Simulation summary

We ran HISS on CuIn2Sn2 in C2/c and found that its average DOS within approximately ±0.4 eV of the Fermi level is 0.352 states/eV per atom.